{"compound": "ScNi", "space_group": "Pm-3m", "system": "after r2SCAN structural relaxation", "method": "r2SCAN + Boltzmann transport with a constant relaxation time", "remark": "this method missed its lab check on Hall coefficients for a constant mean free path", "initial slope dρ_H/dB of the ordinary Hall resistivity at 295 K (negative if electron-like) [×10⁻¹⁰ m³/C]": -0.334}
{"compound": "β-Si3N4", "space_group": "P63/m", "system": "Ge on Si's site next to a vacancy of N, on the N site with 3 Si neighbours at a mean 1.74 Å, net spin 0 μB at charge -1 and 1 μB at charge -2, in a metastable form at charge -1", "method": "HISS", "remark": "such barriers missed their lab check, and real ones can be far lower", "ΔEb for e⁻ capture (Marcus), initial charge state -1 [eV]": 0.01}
{"compound": "vacuum-separated Hf0.5Zr0.5O2 (-101) slab containing 8 cation layers and constructed from the monoclinic structure (space group P21/c)", "system": "ordered in alternate Hf and Zr planes, both in-plane lattice constants strained by -3%, zero adsorbate coverage", "method": "r2SCAN+rVV10", "remark": "not checked against measurements", "specific surface energy (mean of both faces, relative to the equally strained crystal) [J/m^2]": 1.70, "E − E_bulk(monoclinic P21/c, unstrained) [meV per cation]": 505.3, "parent-crystal energy at the film's strain, referenced to the bulk monoclinic P21/c phase at zero strain [meV per cation]": 68.0, "magnitude of the vacuum potential step across the slab [eV]": 0.00}
{"compound": "RuAl", "space_group": "Pm-3m", "system": "Pt impurity, chemical potentials bounded by the elemental phases or spontaneous vacancy formation, competing compounds not considered", "method": "DFT-r2SCAN", "remark": "this method missed its lab check", "activation energy for Ru-vacancy-mediated diffusion at equilibrium under Ru-rich conditions, referenced to the most stable site [eV]": 3.97, "equilibrium activation energy for diffusion by the Ru vacancy mechanism, relative to its most stable site (Al-rich limit) [eV]": 2.54}
{"compound": "O-site F dopant in amorphous InGaZnO (In/Ga/Zn = 3/1/2)", "system": "former O site (4 × In, originally 2.08, 2.16, 2.20, 2.28 Å), EF at CB edge, vs. 1/2 F2 and 1/2 O2", "method": "DFT-r2SCAN", "remark": "a learned potential made the glass; not checked against measurements; one site in one model; in a larger cell the conduction band may take its electrons", "energy of formation for charge state -1 [eV]": 0.86}
{"compound": "oxygen interstitial close to the amorphous HfO2/amorphous InGaZnO4 interface", "system": "1.4 Å deep in the amorphous InGaZnO4 measured from interface #1, number of bonds: 1 to O for charge +2 e, 1 to Ga and 3 to Zn for charge -2 e", "method": "HISS", "remark": "one site in one model; the glass itself may hold the carrier; includes a wider rearrangement of the stack; the defect moves or rebonds away from this site; the same calculation in HSE06 missed its lab check", "(0/-2) charge transition level above the a-InGaZnO4 VBM [eV]": 2.78}
{"compound": "monoclinic HfO2", "space_group": "P21/c", "system": "P on O's site, on the O site with 3 Hf neighbours at a mean 2.08 Å, net spin 0 μB at charge +3 and 1 μB at charge +2, in a metastable form at charge +3", "method": "DFT-HSE06", "remark": "it has rearranged away from the named sites; one charge is never the lowest (negative U)", "(3+/2+) thermodynamic transition level above the valence band edge [eV]": 3.08, "(3+/2+) thermodynamic transition level below the conduction band edge [eV]": 2.64}
{"compound": "amorphous-phase Sc2O3", "system": "reaction Sc-O + H2O → Sc-OH + H-O of one molecule with one Sc-O bond, on average for 2 bonds taken as representative", "method": "r2SCAN+rVV10", "remark": "barely checked against measurements; a learned potential made the glass; probably about 0.2 eV too low, to judge by coupled cluster on molecules; the search is unsure in glasses with a metal; many such bonds gave no path; the molecule may have easier ways to react; at some sites the attacked bond doesn't fully break; at some sites a higher saddle may lie on the way", "reaction barrier measured from the free molecule and the empty glass [eV]": 1.60}
{"compound": "amorphous In-Ga-Zn oxide (In:Ga:Zn = 5:1:3)", "system": "In atom (bonded to 6 O at 2.06 to 2.37 Å), defect-free, quenched sample 3", "method": "LAK on r2SCAN geometries", "remark": "such values missed their lab check, which had only other elements; a learned potential made the glass", "C_Q (e²qQ/h) of ¹¹⁵In [MHz]": 238}
{"compound": "amorphous SiO2 with 4.1 OH per nm²", "system": "band of the bend of OH bonded to Hf and Si (one mode per cell) at the reacting site after the step O-H* + HfCl4 → O-HfCl3* + HCl, 1.5 nm² cell", "method": "rev-vdW-DF2", "remark": "not checked against measurements; one small patch, and a learned potential made the glass; the product may have lower forms", "integrated IR absorption intensity per cell, polarised along the surface normal [km/mol]": 75}
{"compound": "SiGe", "space_group": "F-43m", "system": "Ge recoil, coordination 4 Si, 144-atom box, 0 K, recoil angle ≈3° to [111] and 68° to a PKA-to-neighbor bond vector, impact parameter b = 2.1 Å for Si 4.1 Å ahead", "method": "r2SCAN molecular dynamics", "remark": "not checked against measurements", "threshold displacement energy for any permanent damage [eV]": 12.5, "threshold displacement energy for Frenkel pair formation (not necessarily involving the struck atom) [eV]": 12.5}
{"compound": "AlN", "space_group": "P6_3mc", "system": "ordered Ca-for-Al substitution (1 per 8 Al sites), wurtzite structure, neutral Al7CaN8 cell of symmetry Cm, in tension along [0001], other stresses relaxed", "method": "DFT-r2SCAN", "remark": "the cell distorts with no load, and only one orientation of that was followed", "transverse strain ε_[-12-10] under an applied tensile strain of 1% [%]": -0.2, "transverse strain ε_[-12-10] under an applied tensile strain of 2.5% [%]": -0.5, "transverse strain ε_[-12-10] under an applied tensile strain of 5% [%]": -0.9, "transverse strain ε_[-12-10] under an applied tensile strain of 7.5% [%]": -1.2, "transverse strain ε_[-12-10] under an applied tensile strain of 10% [%]": -1.6, "transverse strain ε_[-12-10] under an applied tensile strain of 11.7% [%]": -1.7}